Simulation summary

Within HSE06 on r²SCAN geometries, W-doped InGaZnO4 (R3m, 25% of Ga sites substituted, 3.1×10²¹ cm⁻³) (crystal with separate Ga and Zn layers, neutral dopants in a periodic supercell, undoped r2SCAN lattice parameters, Cs site symmetry, without SOC) (remark: not checked against measurements; another form is close in energy, and other methods may prefer it; dopant states pin the Fermi level, so the carrier count is an estimate) is found to have a mean energy of the second-lowest majority-spin W d level in the conduction band (above the valence band edge) of 3.57 eV, a bottom of the second-lowest majority-spin W d level in the conduction band (above the valence band edge) of 3.46 eV, a top of the second-lowest majority-spin W d level in the conduction band (above the valence band edge) of 3.62 eV, a filling of the second-lowest majority-spin W d level in the conduction band of 96 % and a share on W of the second-lowest majority-spin W d level in the conduction band of 72 %.
the reaction TaCp(CO)4* → TaCp(CO)3* + CO* on Al-terminated Al3Ta(110) was studied in harmonic transition-state theory on r²SCAN+rVV10//rev-vdW-DF2 (remark: the same calculation in rev-vdW-DF2 missed its lab check on barriers), where its log10 of the forward rate constant in s⁻¹ (200 °C) equals 8.7, its log10 of the forward rate constant in s⁻¹ (300 °C) equals 9.2, its log10 of the forward rate constant in s⁻¹ (400 °C) equals 9.5, its log10 of the backward rate constant in s⁻¹ (300 °C, per site at unit coverages) equals -0.2 and its log10 of the reaction probability per collision from the gas (300 °C) equals -1.4.
A Ga atom (neighbours O at 1.84, 1.85 and 1.89 Å; nearest metal Ga at 3.17 Å; 3.75 Å from the defect) with the most spin in its sphere at an O vacancy holding two H (charge +1; as one H on metal and a hydroxyl; the missing O was bonded to 3 Ga; nearest metals Ga at 2.0 Å, Ga at 2.2 Å, Ga at 2.6 Å, Ga at 2.7 Å and Ga at 2.9 Å) in Ga2O3 in the amorphous state was studied in LAK on r²SCAN geometries (remark: not checked against measurements; a learned potential made the glass; the isotropic part lacks core polarization; this form is never the stable one in HSE06), where its isotropic ⁶⁹Ga hyperfine coupling equals 2948 MHz, its principal ⁶⁹Ga hyperfine value (smallest in size) equals 2862 MHz, its principal ⁶⁹Ga hyperfine value (middle in size) equals 2863 MHz and its principal ⁶⁹Ga hyperfine value (largest in size) equals 3120 MHz.
a Ge dangling bond backed by two Si and one Ge near the interface of SiO2 on relaxed Si0.5Ge0.5(001) (0.9 Å into the Si0.5Ge0.5 from interface 1, total charge 0, reaction: Ge• + H2O → Ge-OH + H) was studied in RPBE + transition-state theory with a kT/h prefactor (remark: one path at one site in one model; the released atom ends up bonded, not free; not checked against measurements), where its log10 of the zero-point-corrected forward rate per second (at 125 °C) equals 4.7 and its log10 of the zero-point-corrected forward rate per second (at 400 °C) equals 8.3.
The reaction O-H* + HfCp2Me2 → O-Hf(C5H5)2Me* + CH4 (HfCp2Me2 = bis(cyclopentadienyl)dimethylhafnium) on β-Si3N4(0001) with surface group densities of 6.0 nm⁻² (OH) and 6.0 nm⁻² (NH) (simulation cell cross-section 1.50 nm²) was studied in r²SCAN+rVV10 (remark: not checked against measurements; the slab has a lower form), where its reaction energy (from the separated reactants to the adsorbed products) equals -2.64 eV, its reaction energy (from the separated reactants to the separated products) equals -2.44 eV and its desorption energy of the gaseous product equals 0.20 eV.
Within transition-state theory on r²SCAN+rVV10 (no better than guessing on published processes), the initial uptake of MoCl5 after the inhibitor tris(dimethylamino)(methyl)silane (100 Pa; a full layer wherever it stays) on bare Mo(110) versus amorphous Si3N4 with surface densities of 4.3 nm⁻² NH2 and 4.3 nm⁻² NH (under 10 Pa of precursor) (remark: this method missed its lab check on sticking probabilities; first steps on ideal surfaces, not a film's selectivity; one patch of a glass that a learned potential made; the slab has a lower form; this approach missed its lab check on selectivity; uptake on Mo(110) may be too high; uptake on Si3N4 may be too high) is found to have a log10 of the uptake rate on Mo(110) over that on Si3N4 (250 °C) of 0.0 and a log10 of the uptake rate on Mo(110) over that on Si3N4 (400 °C) of 0.1.
A surface Ga atom (bonded to 3 O, and to N of the adsorbate; 1.8 Å below the adsorbate-free surface's top heavy atom; one of 2 alike) beside the adsorbed product of the step Ta(NMe2)5 → Ta(NMe2)4* + NMe2* on pristine surface of amorphous InGaZnO4 (adsorbate coverage of 0.86 per nm²) was studied in r²SCAN ΔSCF on r²SCAN+rVV10 geometries (remark: its lab check passed, but had no case like this; one small patch, and a learned potential made the glass; its calibration, in a metal, may not carry over; the product may have lower forms), where its core-level Ga 2p3/2 binding energy (from the vacuum level of the adsorbate-free surface, calibrated to one measured line) equals 1122.82 eV.
The H–vacancy complex (H_i–Va_O) in HfSiO4 [I41/amd] (-2 charge state, S = 1/2, symmetry close to C1) was studied in PBEsol on HSE06 geometries, where its net spin on all the H atoms equals 0.11 electrons, its net spin on all the Hf atoms equals 0.53 electrons, its net spin on all the O atoms equals 0.25 electrons and its net spin on all the Si atoms equals 0.11 electrons.
A Mo atom (in C10H24MoN3; bonded to 3 N, and to O of the surface) of the adsorbed product of the step O-H* + Mo(NtBu)2(NMe2)2 → O-Mo(NtBu)2(NMe2)* + HNMe2 on hydroxylated α-Al2O3(0001) surface with 15.3 bridging OH groups per nm² (adsorbate coverage of 0.73 per nm²) was studied in r²SCAN ΔSCF on r²SCAN+rVV10 geometries (remark: not checked against measurements; the product may have lower forms; less sure for a transition metal in a compound), where its core-level Mo 3d5/2 binding-energy shift (relative to Mo bonded to 4 N in gaseous Mo(NtBu)2(NMe2)2) equals -0.17 eV, its initial-state part of the Mo 3d5/2 shift (relative to Mo bonded to 4 N in gaseous Mo(NtBu)2(NMe2)2) equals 0.53 eV and its final-state (screening) part of the Mo 3d5/2 shift (relative to Mo bonded to 4 N in gaseous Mo(NtBu)2(NMe2)2) equals -0.70 eV.
a shorted capacitor of tetragonal (P4mm) KNbO3 (001) between Ir-ended IrAl(001) electrodes (17 cation planes thick, ending in KO, CsCl-type IrAl strained to fit the film, abrupt single-domain model) was studied in r²SCAN+rVV10 (remark: not checked against measurements), where its lower principal strain of the electrode to fit the film (positive if tensile) equals -6.1 % and its higher principal strain of the electrode to fit the film (positive if tensile) equals -6.1 %.
Within PBEsol on rescaled r²SCAN geometries, O trapped at a vacancy of Al in CoAl [Pm-3m] (remark: not checked against measurements; run without spin, though r2SCAN would give the crystal moments; run without spin, though it lies lower with spin) is found to have a log10 of the vacancies per host atom needed to trap half of the O (100 °C) of -28.1, a log10 of the vacancies per host atom needed to trap half of the O (400 °C) of -16.0 and a log10 of the vacancies per host atom needed to trap half of the O (800 °C) of -10.3.
Ge on Mg's site in rutile MgF2 [P42/mnm] was studied in HSE06 hybrid DFT, where its highest stable charge equals 2 e and its lowest stable charge equals -1 e.
Within rev-vdW-DF2, the elementary step Al(CH2CHCH2)(CH3)* → Al(CH2CHCH2)* + CH3* on IrAl(110) with mixed Al/Ir termination (remark: this method missed its lab check; the saddle has no imaginary mode on a rigid slab) is found to have an activation barrier from the adsorbed reactant of 0.93 eV.
Bi solute atom at a CSL interface of Cu(111) and Ru(0001) (1 solute per 0.72 nm², 13:12 surface unit cell match, twist angle 16.1°, Ru strain -2.7% and -2.7%) was studied in RPBE (remark: the same calculation in r2SCAN missed its lab check; an idealized interface, with no sites tried inside the Ru; the conductor would break within itself first), where its Rice-Wang change in the work of separation per solute atom (negative if embrittling) (solute on the Ru fracture surface) equals -2.49 eV.
A Cl atom (bonded to Al, and to Ru of the surface; one of 2 alike) of intact adsorbed AlCl3 on clean (0001) surface of ruthenium (adsorbate coverage of 0.99 per nm²) was studied in PBEsol ΔSCF on r²SCAN+rVV10 geometries (remark: its lab check passed, but had no case like this; at best metastable, as a reacted form is lower), where its core-level Cl 2p3/2 binding energy (from the Fermi level, calibrated to one measured line) equals 198.65 eV.
Within LC-ωPBE-D3(BJ)/SMD//B3LYP-D4 with no outer waters, the aqueous-phase complexation reaction Zr(OH)4(H2O)2 + C5H8O2 ⇌ Zr(C5H7O2)(OH)3(H2O) + 2 H2O (ligand, in any protonation state: acetylacetonate) (remark: not checked against measurements, and ωB97M-V/SMD's mean absolute error on binding constants is 8.1 log units) is found to have a log10 of the equilibrium constant at 25 °C of 7.0.
Within harmonic transition-state theory on optB88-vdW//rev-vdW-DF2, the reaction SiF* + H* → HF* + Si* on Si-terminated C49-TiSi2(021) (axes a < c < b) (remark: the same calculation in rev-vdW-DF2 missed its lab check on barriers) is found to have a log10 of the forward rate constant in s⁻¹ (200 °C, per site at unit coverages) of -9.2, a log10 of the forward rate constant in s⁻¹ (300 °C, per site at unit coverages) of -5.3, a log10 of the forward rate constant in s⁻¹ (400 °C, per site at unit coverages) of -2.5 and a log10 of the backward rate constant in s⁻¹ (300 °C, per site at unit coverages) of 8.1.
An O atom (bonded to 4 In; 3.84 Å from the defect) at interstitial H (charge +1; as a hydroxyl; nearest metals In at 2.6 Å, In at 2.6 Å, Ga at 2.7 Å, In at 3.1 Å and Zn at 3.2 Å) in amorphous In-Ga-Zn-O (In:Ga:Zn = 10:1:1) was studied in HSE06 on r²SCAN geometries (remark: such values missed their lab check; a learned potential made the glass), where its quadrupole coupling C_Q of ¹⁷O equals 1.44 MHz.
a vacancy of Te beside a vacancy of Te in the same plane in free-standing monolayer 2H-WTe2 was studied in r²SCAN+rVV10 + spin-orbit coupling (remark: such values missed their lab check), where its transition level above valence band (+1/0) equals -0.45 eV, its transition level below conduction band (+1/0) equals 1.31 eV, its transition level relative to the vacuum level (+1/0) equals -5.04 eV, its transition level above valence band (0/-1) equals 0.40 eV, its transition level below conduction band (0/-1) equals 0.46 eV and its transition level relative to the vacuum level (0/-1) equals -4.19 eV.
the gas-phase dissociative electron attachment e⁻ + Ni(NMe2) → Ni⁻ + NMe2 was studied in ωB97M-V//ωB97X-D3(BJ) (remark: not checked against measurements; the double hybrid and the other functionals disagree), where its thermochemical threshold energy at 0 K equals 1.18 eV.
Within HSE06 on r²SCAN geometries, an O atom (bonded to 3 In and 1 Zn; to 2 In and 2 Zn without the defect; 3.19 Å from the defect) at interstitial H (charge -1; as a hydroxyl; nearest metals Zn at 2.4 Å, Zn at 2.4 Å, In at 2.6 Å, In at 2.7 Å and In at 2.9 Å) in amorphous In-Ga-Zn-O (In:Ga:Zn = 3:1:2) (remark: such values missed their lab check; a learned potential made the glass; the structure isn't a minimum in HSE06; it may ionize in a larger cell; metals trap two of the electrons, and in HSE06 such forms are almost never as stable as charge +1; includes a lasting rearrangement of the glass) is found to have a quadrupole coupling C_Q of ¹⁷O of 2.41 MHz.
Within r²SCAN+rVV10, InCl3 adsorbed on fluorinated bixbyite In2O3(111) with 10.1 F per nm² (intact molecule, surface coverage 0.56 nm^-2) (remark: not checked against measurements; one of several forms of this termination; counts from the monomer, though the vapour can be largely dimers; a bond of the surface opens) is found to have an adsorption energy (negative if bound) of -2.47 eV.
the oxidation of the Si–Si bond in the silicon cluster model Si(OH)3-SiH3 by HO2⁻ in aqueous solution (1 further explicit water, etchant at 1 mol/L, multistep oxidation) was studied in r²SCAN-D4/SMD//B3LYP-D4 (remark: this method missed its lab check; the change with temperature is unreliable; with so few waters the separated reactants lie too high, so the etchant seems too reactive), where its log10 of the Eyring rate per bond in s⁻¹ (80 °C, 1 mol/L of etchant) equals 9.4.
Within r2SCAN meta-GGA, an O atom (neighbours Ga at 1.80 Å (which has 4 O), Ga at 1.91 Å (6 O), Ga at 1.94 Å (6 O)) in a-In-Ga-O (cation ratio In:Ga = 1:5) (sample 2, generated by quenching, no defect introduced) (remark: not checked against measurements; a learned potential made the glass) is found to have an initial-state O 1s binding-energy shift (relative to its element's mean in the defect-free film) of -0.50 eV.
Within r²SCAN+rVV10, a polar o-phase (Pca21) ZrO2 (101) film with 8 layers of metal ions and vacuum on both sides (polar axis c, in-plane lattice relaxed, with areas as cut, with 1 × (OH⁻ added on the positive face and H⁺ added on the negative face) per 37 Å² cell) (remark: not checked against measurements) is found to have a spacing between cation layers 7 and 8 (counted from the polarization's positive face) of 1.656 Å.
the gas-phase silylation Ir(MeCp)(chd) + SiH4 → Ir(SiH3)(chd) + MeCpH (MeCpH: 1-methylcyclopentadiene, chd: 1,3-cyclohexadiene) was studied in transition-state theory with Eckart tunneling on ωB97M-V//ωB97X-D3(BJ) (remark: not checked against measurements; in ωB97M-V at 300 °C it's limited by the products' separation, so only an upper bound; part of the path wasn't followed, so the barrier may be higher), where its log10 of the reaction probability per collision (100 °C, high-pressure limit) equals -27.0, its log10 of the reaction probability per collision (200 °C, high-pressure limit) equals -20.7, its log10 of the reaction probability per collision (300 °C, high-pressure limit) equals -16.6 and its log10 of the reaction probability per collision (400 °C, high-pressure limit) equals -13.7.
the gas-phase reaction WF2Cl4 → WF2Cl3 + Cl was studied in ωB97M(2)//PBE0-D3(BJ), where its bond dissociation enthalpy at 298 K equals 234.0 kJ/mol.
Within ωB97X-D3(BJ), gaseous HfI⁻ (triplet, anion of: hafnium monoiodide) is found to have a zero-point energy of 0.009 eV and a harmonic wavenumber of 150 cm-1.
Within r2SCAN meta-GGA, an O atom (bonded to 2 In and 1 Ga at 1.84 to 2.13 Å) in amorphous In-Ga-Zn-O (In:Ga:Zn = 2:2:1) (sample 7, generated by quenching, no defect introduced) (remark: such values missed their lab check; a learned potential made the glass) is found to have a quadrupole coupling C_Q of ¹⁷O of 5.99 MHz and a field-gradient asymmetry η of 0.33.
Within RPBE at r²SCAN's lattice, the K–C complex (K_i–C_O) in quartz (SiO2) [P3221] (charge 0, C1 symmetry, local vibrational mode: the 2nd highest of 2, in a phonon gap) (remark: its lab check passed, but had no case like this; may lie within the host's longitudinal optical band) is found to have a harmonic wavenumber of 901 cm-1.
wurtzite GaN doped with 41.7% Er on the cation sites (zero stress, one Ga28Er20N48 special quasirandom structure (SQS), single-domain) was studied in r²SCAN+rVV10, where its clamped-ion piezoelectric constant e33 equals -0.78 C/m², its internal-strain part of the piezoelectric constant e33 equals 2.72 C/m² and its clamped-ion elastic constant C33 equals 322 GPa.
Within RPBE ΔSCF on r²SCAN+rVV10 geometries, a surface Re atom (bonded to 9 Re; level with the surface's top heavy atom; one of 16 alike) of clean (0001) surface of rhenium is found to have a core-level Re 4f7/2 binding energy (from the Fermi level, calibrated to one measured line) of 40.20 eV and a core-level Re 4f7/2 binding-energy shift (relative to the substrate's own line) of -0.24 eV.